First-principles data

CaY2Zn (P4mm) by r2SCAN => states at the Fermi level 0.80 per eV per atom
C$_{11}$H$_{12}$Cl$_3$N$_2$O$_2$PS (P$\bar{1}$, no. 2) by r2SCAN+SOC => valence spin splitting 0.00 meV, valence spin splitting coefficient α 0.00 eV Å, conduction spin splitting 0.00 meV, conduction spin splitting coefficient α 0.00 eV Å
AlC$_3$Ta$_4$ MAX phase by r2SCAN => resistivity times mean free path along worst axis 21.8 ×10⁻¹⁶ Ω m²
ε-Cu$_{15}$Si$_4$ by r2SCAN => electrons per atom (filled shells, Cu 3d) 9.8, band centre from the Fermi level (filled shells, Cu 3d) -3.54 eV, electrons per atom (filled shells, Si 3p) 3.6, band centre from the Fermi level (filled shells, Si 3p) -4.53 eV
Au$_3$Ca$_2$Sn$_5$ (Cmc2$_1$, no. 36), 119Sn nuclear gamma resonance (NGR) spectrum by r2SCAN => mean isomer shift against CaSnO3 or SnO2 2.40 mm/s
BiCoO$_6$Se (P$\bar{3}$1c, no. 163) by r2SCAN+U => bulk over shear modulus 2.07, longitudinal sound speed 6.31 km/s, transverse sound speed 3.42 km/s, mean sound speed 3.82 km/s, Debye temperature 502 K, minimum lattice thermal conductivity 1.4 W/(m K)
AgBSe$_2$ (P$\bar{1}$, no. 2) by r2SCAN => r2SCAN gap without the coupling 1.49 eV
B$_4$CoU (Pbam, no. 55) by r2SCAN => sizes of spin moments (with spin-orbit coupling, U) 1.31 μB, sizes of spin moments (with spin-orbit coupling, Co) 1.31 μB
Fe4Co3 (I4/mmm) by r2SCAN => magnetisation 2.48 T, spin polarisation at Fermi level -26 %
CsRb2Mg2Cl7 (I4/mmm) by r2SCAN+rVV10 => nearest neighbours (Mg–Cl) 2.47 Å, nearest neighbours (Rb–Cl) 3.23 Å, nearest neighbours (Cs–Cl) 3.53 Å
Cl$_6$FeTl$_4$ (Cc, no. 9) by r2SCAN+U+rVV10 => Curie Weiss temperature -2.6 K
Ga$_3$SSe$_4$Y$_8$ (R$\bar{3}$m, no. 166) by r2SCAN => electrons per atom (filled shells, Y 4d) 2.0, band centre from the Fermi level (filled shells, Y 4d) -2.77 eV, electrons per atom (filled shells, Ga 4s) 1.2, band centre from the Fermi level (filled shells, Ga 4s) -6.02 eV, electrons per atom (filled shells, Ga 4p) 2.5, band centre from the Fermi level (filled shells, Ga 4p) -1.17 eV